Simulation summary

Formula & Symmetry & Method & Formation energy from the elements [eV/atom] \\
\hline
orthorhombic KAgCl$_{2}$ (potassium dichloroargentate(I)) & Pmn2$_{1}$, No. 31 & r2SCAN & -1.41 \\
tetragonal MgSn & P4/mmm, No. 123 & PBEsol & -0.16 \\
cubic MgPd$_{2}$Pr & Fm$\bar{3}$m & r2SCAN & -0.66 \\
rhombohedral Pb$_{2}$SI$_{2}$ & R$\bar{3}$m, No. 166 & r2SCAN+rVV10 & -0.69 \\
CdC2O4 & P21/c & r2SCAN+rVV10 & -1.31 \\
tetragonal ScTi$_{2}$Nb$_{3}$In$_{2}$ & P4/mmm, No. 123 & r2SCAN+rVV10 & -0.24 \\
orthorhombic Y$_{2}$GeTe$_{7}$ & Cmmm, No. 65 & r2SCAN+D4 & -0.82 \\
tetragonal CsPd$_{5}$GaTe$_{2}$ & P4/mmm, No. 123 & r2SCAN+rVV10 & -0.61 \\
monoclinic LiSr$_{2}$CuN$_{2}$ & C2/m, No. 12 & r2SCAN+rVV10 & -0.58 \\
TiWOs & I4mm & r2SCAN & -0.28 \\
KNaSO4 & P3m1 & r2SCAN+rVV10 & -2.04 \\
tetragonal HfNbWMo$_{3}$ & P4mm, No. 99 & r2SCAN & -0.09 \\
monoclinic RbHClF & Cm, No. 8 & r2SCAN & -1.94 \\
CdIn3Sb4 & P-43m & PBEsol & -0.01 \\
trigonal RbTa(AsO$_{4}$)$_{2}$ & P$\bar{3}$m1, No. 164 & HSE06 & -1.89 \\
rhombohedral Y$_{2}$SiBr & R$\bar{3}$m, No. 166 & r2SCAN & -1.20 \\